formula; space group; system; method; remark; result
elementary step Si2H6* → SiH3SiH2* + H* on (CH3)3CN-covered Mo(110) with 1.7 preadsorbed (CH3)3CN per nm²; -; A = 1.75 nm²; harmonic transition-state theory on r2SCAN+rVV10//rev-vdW-DF2; "the same calculation in rev-vdW-DF2 missed its lab check on clean surfaces' barriers; the saddle is mainly another motion than the bond's breaking"; "300 °C reverse rate constant per site at unit coverages, log10(k/s⁻¹) -16.4; common logarithm of the reaction probability per surface collision from the gas phase at 300 °C, layer blocking not included -1.2"
monoclinic HfO2; #14; Sr substitutional on Hf next to an interstitial H atom, overall spin moment 1 μB when the defect charge is -2, 0 μB when it is -3; r²SCAN; "one charge is never the lowest (negative U); the pair isn't bound at some charges; one vibration describes it poorly; the host also self-traps holes; from an extrapolated curve; such barriers missed their lab check, and real ones can be far lower"; Eb,p (classical, CC diagram, q = -3 before capture) 0.17 eV
gas-phase dissociative electron attachment e⁻ + InCp → In + Cp⁻; -; -; CCSD(T)//ωB97X-D3(BJ); not checked against measurements; thermochemical threshold at 0 K 1.43 eV
bare TiN(100) slab; -; "reaction [C2H3O2]* + MoF6 → F* + [C2H3O2]MoF5* at a full inhibitor layer of acetic acid (bound by AcOH → C2H3O2* + ½ H2; 5.6 per nm²), less one molecule per cell,, supercell area of 1.78 nm²"; optB88-vdW//r2SCAN+rVV10; "not checked against measurements; other bonds change too"; ΔE_rxn (separated reactants → adsorbed products) -1.72 eV
tetragonal (P42/nmc) Hf0.5Zr0.5O2 with V on 12.5% of the cation sites and compensating vacancies on 3.12% of the cation sites; -; stress-free, one quasi-random Zr14Hf13V4O64 cell; r²SCAN; "the same calculation in r2SCAN+rVV10 missed its lab check; the tetragonal cell is distorted, and is tetragonal only on average"; total energy relative to the ferroelectric orthorhombic phase (Pca21) -23.3 meV per formula unit
gaseous SnMe3(iPr-amd); -; iPr-amd: N,N'-diisopropylacetamidinato; PBE0-D3(BJ); -; "dipole moment 2.12 D; HOMO energy level -5.84 eV; calculated HOMO-LUMO energy gap 5.52 eV; ZPE 925.7 kJ mol⁻¹; standard molar entropy S°_m(298 K) 630 J/(mol K); harmonic wavenumber of the most intense infrared absorption 1656 1/cm"
interstitial O in amorphous In-Ga-Zn-O with an In:Ga:Zn atomic ratio of 4:1:1; -; at a site where it rests at charge 0 as a peroxide ion, with O bonded to In at 2.12 Å, Ga at 2.18 Å, and O bonded to Zn at 1.97 Å, In at 2.12 Å, Fermi level at the conduction band minimum, against ½O2; r²SCAN; "a learned potential made the glass; not checked against measurements, and a related check on crystals missed; a single hole may be bound too weakly; one site in one model; includes a lasting rearrangement of the glass; a lower form of another sort isn't counted"; defect formation energy E^f[X^q] for q = -1 0.09 eV
uncharged aqueous species [MoCl4(H2O)2]; -; distorted octahedral, triplet; B3LYP-D4/C-PCM with no outer waters; -; "minimum Mo–Cl bond length 2.324 Å; maximum bond length r_max(Mo–Cl) 2.342 Å; Mo–O(water) bond distance 2.235 Å"
NH2/NH-terminated β-Si3N4(0001) with 6.0 NH2 nm⁻² and 6.0 NH nm⁻²; -; "F atom (bonded to Si; F-Si 1.59 Å; one of 2 alike) of intact adsorbed SiF4, adsorption density 0.67 nm⁻²"; PBEsol ΔSCF on r2SCAN+rVV10 geometries; not checked against measurements; F 1s XPS chemical shift referenced to the F atom bonded to Si in the free SiF4 molecule -4.12 eV
Hf adatom on free-standing monolayer h-BN; -; -; r2SCAN+rVV10; such values missed their lab check; "trap level Et − Ev (2+/+) -1.59 eV; vacuum-aligned ε(+2/+1) -7.63 eV; trap level Et − Ev (+/0) 1.70 eV; vacuum-aligned ε(+1/0) -4.34 eV; trap level Et − Ev (0/-) 4.70 eV; vacuum-aligned ε(0/-1) -1.34 eV"
non-crystalline In–Ga–Zn oxide with [In]:[Ga]:[Zn] = 3:2:1; -; O atom (bonded to 2 In, 1 Ga and 1 Zn at 1.88 to 2.58 Å), undefected host, quenched structure no. 1; LAK on r2SCAN geometries; "such values missed their lab check; a learned potential made the glass; the sign means little, as η is near 1"; NQCC C_Q for ¹⁷O -2.49 MHz
single W adatom on Si(111), with one CH3 on each top Si atom; -; no reaction with the surface; PBEsol; "the same calculation in r2SCAN+rVV10 missed its lab check; rests on an intact structure that is metastable against reacting with the surface"; Eb = E_slab + E_atom − E_slab+atom 0.21 eV
RuAl; #221; interstitial Cl atom, ground-state configuration, Cl adjacent to 2 Al and 4 Ru, Cl2 gas as the Cl reservoir; PBEsol on rescaled r2SCAN geometries; not checked against measurements; "dissolution energy neglecting zero-point vibrations 4.43 eV; solution energy E_sol with r²SCAN ZPE 4.48 eV"
gas-phase reaction IrF6 + NH3 → IrF5(NH2) + HF; -; -; r2SCAN-D4//PBE0-D3(BJ); "not checked against measurements; the barrier from the reactants' complex may be much higher"; one-step activation enthalpy at 298 K relative to the separated reactants 122.4 kJ mol⁻¹
SiO2 on InGaZnO4 (both amorphous, model 2); -; "O atom (bonded to 1 H at 0.97 Å and 2 Ga at 1.95 Å; bonded to the added H; 4.1 Å into the amorphous InGaZnO4 from the interface) at N on O's site with added H (charge +4; spin moment 2 μB; 2.6 Å into the amorphous InGaZnO4 from the interface) in a stack"; PBEsol ΔSCF on HSE06 geometries; "atoms' shifts narrowly missed their lab check; one small model of the interface; includes a wider rearrangement of the stack"; "initial-state contribution to the O 1s core-level shift relative to the mean line position inside defect-free amorphous InGaZnO4 2.33 eV; screening contribution to the O 1s binding-energy shift with respect to the average inside the a-InGaZnO4 without the defect 0.71 eV"
theta-TaN; #187; Cu substitutional on Ta; r²SCAN; not checked against measurements; "minimum principal component of the elastic dipole tensor (positive = expansive) -12.4 eV; intermediate principal elastic dipole component (sign convention: positive = expansive) 0.2 eV; largest principal value of the elastic dipole tensor (positive for lattice expansion) 0.2 eV"
the reaction SiCl2CH3* → CH3* + SiCl2* on Si-terminated NbSi2(10-12); -; -; optB88-vdW//rev-vdW-DF2; not checked against measurements; energy change of the surface reaction, each species adsorbed on its own 0.03 eV
an isolated pair of neutral Mn and W atoms; -; lowest electronic state found, the interaction energy over the bare nuclei's repulsion; scalar-relativistic r2SCAN; "not checked against measurements; lacks spin-orbit coupling, which matters here"; "φ(r = 1 Å) 0.00457; φ(r = 1.1 Å) 0.00290; φ(r = 1.2 Å) 0.00178; φ(r = 1.3 Å) 0.00105; φ(r = 1.4 Å) 0.000571; φ(r = 1.5 Å) 0.000280"
α-quartz SiO2; P3221; F on O's site next to F on O's site, charge 0, atom: F with 1 Si at 1.58 Å, part of the defect; r²SCAN; -; F Bader charge q (ground state) -0.85 e
corundum (Al2O3); -; Hf substitutional on Al next to an interstitial H atom, charge -2, C1 symmetry, local vibrational mode: the highest of 3, an asymmetric Al-H-Hf stretch; PBEsol at r2SCAN's lattice; -; harmonic wavenumber 1782 1/cm
gas-phase dissociative ionization e⁻ + SnEt2Cl2 → SnEt2Cl + Cl⁺ + 2 e⁻; -; -; B2GP-PLYP-D3(BJ)//ωB97X-D3(BJ); not checked against measurements; thermochemical threshold at 0 K 16.92 eV
CoSi2; #225; S substitutional on Co; LAK + defect scattering theory; not checked against measurements; specific residual resistivity (dilute limit) 12.7 μΩ cm per at.%
polar orthorhombic ZrO2; -; interstitial F atom; DD-RSH-CAM; this charge state isn't settled; shortest F–Zr bond length, q = +3 2.13 Å
the gas-phase ion-pair formation e⁻ + VBr3 → VBr2⁺ + Br⁻ + e⁻; -; -; PBE0-D3(BJ)//ωB97X-D3(BJ); not checked against measurements; thermochemical threshold at 0 K 8.43 eV
gas-phase reaction W(NtBu)2(OiPr)2 → W(NtBu)2H(OiPr) + Me2CO; -; -; transition-state theory on PBE0-D3(BJ); not checked against measurements; "log10 of the high-pressure-limit unimolecular rate constant k∞ in s⁻¹ at 200 °C -4.5; log10 of the high-pressure-limit unimolecular rate constant k∞ in s⁻¹ at 300 °C -1.3; log10 of the high-pressure-limit unimolecular rate constant k∞ in s⁻¹ at 400 °C 0.9"
isolated Cu adatom on Cu(100) with in-surface Sb at a concentration of 1/4 ML; -; -; r2SCAN+rVV10; the added element's arrangement is assumed; "shortest distance to an Cu atom at the transition state of the lowest-barrier hop 2.27 Å; height above the topmost atom of the clean surface at the saddle point of the lowest-barrier hop 1.41 Å; q_Bader(TS), lowest-barrier hop 0.08 e; abs(μ_spin) on the adatom (Hirshfeld, easiest-hop saddle) 0.00 μ_B"
amorphous In-Zn oxide (In:Zn = 1:1); -; "Zn atom (bonded to 4 O; 3.51 Å from the defect) at interstitial H (charge -1; as a hydroxyl; nearest metals In at 2.6 Å, Zn at 2.6 Å, In at 2.6 Å, Zn at 2.7 Å and In at 2.9 Å)"; LAK on r2SCAN geometries; "such values missed their lab check; a learned potential made the glass; it may ionize in a larger cell; metals trap two of the electrons, and in HSE06 such forms are almost never as stable as charge +1"; C_Q (e²qQ/h) of ⁶⁷Zn 11.4 MHz
Al; #225; hop of a single Ge impurity into an adjacent Al vacancy, migration path of 2.83 Å, initial-to-final site vector (0, 0.5, 0.5) in crystal coordinates; LAK + a wind-force scattering model; the same calculation in r2SCAN missed its lab check; electron-wind coefficient K = Z*_wind ρ for current along the jump (negative for a push along the electron flow) -283 μΩ-cm
clean W(110) surface; -; "bis(ethylcyclopentadienyl)ruthenium adsorbed on a full inhibitor layer of trimethoxy(propyl)silane (bound by Si(nPr)(OMe)3 → SiC5H13O2* + CH2O* + ½ H2; 2.0 per nm²), supercell area of 1.48 nm²"; r2SCAN+rVV10; not checked against measurements; energy of molecular adsorption, with negative values meaning bound -1.03 eV
SiH2CH3 on Si-terminated Mo5Si3(110); -; -; optB88-vdW//rev-vdW-DF2; the same calculation in rev-vdW-DF2 missed its lab check; formation energy (gas-phase references: CH4, SiH4, H2) -1.11 eV
amorphous InGaZnO4 cooled from the melt at 270 K/ps; -; in the absence of defects; r2SCAN with semicore states; "such values missed their lab check; a learned potential made the glass"; "mean absolute ¹⁷O quadrupolar coupling constant C_Q averaged over 8 quenched samples 3.75 MHz; lowest per-sample mean magnitude of the ¹⁷O nuclear quadrupole coupling constant C_Q across 8 quenched samples 3.50 MHz; ¹⁷O NMR quadrupolar coupling C_Q (mean absolute value, maximum over 8 melt-quench models) 4.04 MHz; scatter (1σ) of the mean size of the quadrupole coupling C_Q of ¹⁷O (over 8 quenched samples) 0.16 MHz; mean size of the quadrupole coupling C_Q of ⁶⁷Zn (mean over 8 quenched samples) 24.6 MHz; mean size of the quadrupole coupling C_Q of ⁶⁷Zn (lowest of 8 quenched samples) 19.8 MHz"
rutile TiO2; #136; Cu substitutional on Ti, charge -1, spin 1, about D2h symmetry, nucleus: O with 2 Ti at 1.90 to 1.92 Å and 1 Cu at 1.99 Å, 1.99 Å from the atom with the most spin, mean of 4 alike; HSE06; -; atomic p spin population ρp (PAW sphere) 0.131 electrons